Simulation summary

P63/mmc Ti(0001) on P-3m1 Ge2Sb2Te5(0001) | r²SCAN+rVV10 with HSE06 band edges (remark: this method failed a lab check: a barrier's change between two metals on one substrate) | φBn: -0.00483 eV | φBp: 0.338 eV
hexagonal Mg (0001)/cubic ScPtSb (100) interface, coincidence cell 3 | r²SCAN+rVV10 with HSE06 band edges (remark: this method failed a lab check: a barrier's change between two metals on one substrate) | φBn: 0.834 eV | φBp: -0.0569 eV
Cr(110) on K-ended KMgF3(001) (cubic perovskite structure) | r²SCAN+rVV10 with HSE06 band edges | φBn: 4.09 eV
cubic Ag (111)/orthorhombic Si2CN4 (100) interface | r²SCAN+rVV10 with HSE06 band edges (remark: this method failed a lab check: a barrier's change between two metals on one substrate) | φBn: 3.54 eV | φBp: 2.23 eV
hexagonal ZrB2 (11-20)/tetragonal BaTiO3 (100) interface | r²SCAN+rVV10 with HSE06 band edges (remark: this method failed a lab check: a barrier's change between two metals on one substrate) | φBn: 0.219 eV | φBp: 3.07 eV
tetragonal Hf3Si2 (100)/trigonal BaMg2Bi2 (0001) interface | r²SCAN+rVV10 with HSE06 band edges (remark: this method failed a lab check: a barrier's change between two metals on one substrate) | φBn: 0.124 eV
Bi (0001) coating on LaScO3 (100) | r²SCAN+rVV10 with HSE06 band edges | φBn: 2.95 eV
TiAl (101) coating on polar orthorhombic hafnia-type ZrO2 (110) | r²SCAN+rVV10 with HSE06 band edges | φBn: 1.38 eV
Cr(110) on HfO2(110) (polar orthorhombic hafnia structure) | r²SCAN+rVV10 with HSE06 band edges | φBn: 1.86 eV
V (110) coating on rutile-type TiO2 (101) | r²SCAN+rVV10 with HSE06 band edges | φBn: 0.439 eV
VSi2/Si (100) stack | r²SCAN with HSE06 band edges | φBn: 0.655 eV | φBp: 0.464 eV; vs experiment: VSi2 on Si: Schottky barrier for electrons = 0.65 eV (n-type, highest reported value)
trigonal Ta2C (01-11)/monoclinic CaGa4O7 (110) interface, coincidence cell 2 | r²SCAN+rVV10 with HSE06 band edges (remark: this method failed a lab check: a barrier's change between two metals on one substrate) | φBn: 0.647 eV | φBp: 3.84 eV
Fd-3m LaNi2(110) on P-3m1 Mg3Nb6O11(11-20) | r²SCAN+rVV10 with HSE06 band edges (remark: this method failed a lab check: a barrier's change between two metals on one substrate) | φBn: 0.228 eV | φBp: 0.954 eV
hexagonal SrPd5 (10-10)/tetragonal Sr2ZnN2 (110) interface | r²SCAN+rVV10 with HSE06 band edges (remark: this method failed a lab check: a barrier's change between two metals on one substrate) | φBn: 0.551 eV | φBp: 1.07 eV
hexagonal MoP (10-10)/tetragonal BaHBr (001) interface | r²SCAN+rVV10 with HSE06 band edges (remark: this method failed a lab check: a barrier's change between two metals on one substrate) | φBn: 2.82 eV | φBp: 1.26 eV
Ca on InGaAs2(110) | r²SCAN with HSE06 band edges (remark: this method failed a lab check: a barrier's change between two contacts on one III–V crystal; this method failed a lab check: a barrier's change between two nitrides or other such compounds on Si or Ge) | φBn: -0.385 eV | φBp: 0.904 eV